PSiTa (space group P4/nmm, No. 129)
functional: anisotropic Eliashberg theory in PBEsol
superconducting temperature by anisotropic Eliashberg theory: 0.0 K

PbSbO2Cl (space group Cmcm)
functional: HSE06, of the electrons alone, at long wavelengths
birefringence: 0.105
refractive index: 2.220
observed: refractive index 2.35 (nadorite, single crystal, at 671 nm, lithium light)

Zr3TiO8 (space group P1)
functional: r2SCAN
electronic permittivity: 5.15
lowest optical vibration at Γ: 104 cm⁻¹
highest vibration at Γ, with the longitudinal shift: 812 cm⁻¹
mean frequency of the polar vibrations: 263 cm⁻¹

GeI2La2 (space group R-3m, No. 166)
functional: r2SCAN
holes' distance to the next band at their edge: 0.00 eV
electrons' least distance to the next band, among the states near their edge: 1.56 eV
holes' least distance to the next band, among the states near their edge: 0.00 eV
mean hole mass within the layers in r2SCAN: 0.83 mₑ

Ba2SSe2 (space group I4_1md, No. 109)
functional: r2SCAN+rVV10
volume: 29.8 Å³/atom

AlAs2Ga (space group P3m1, No. 156)
functional: r2SCAN, of the electrons alone, at long wavelengths
birefringence: 0.040
refractive index: 3.113

Na2O2 (space group P-62m)
functional: a calculation of effective masses (r2SCAN on HSE06's structure, without spin-orbit coupling)
mean hole mass in r2SCAN: 3.58 mₑ
density-of-states mass of the electrons: 0.80 mₑ
electron mass in the lightest direction: 0.46 mₑ
electron mass in the heaviest direction: 1.09 mₑ
electrons' distance to the next band at their edge: 0.65 eV
density-of-states mass of the holes: 5.88 mₑ

Si4TcTi (space group P4/mmm, No. 123)
functional: r2SCAN
density: 5.39 g/cm³
energy above competing phases: 84 meV/atom
cohesive energy: 5.39 eV/atom
states at Fermi level: 0.24 per eV per atom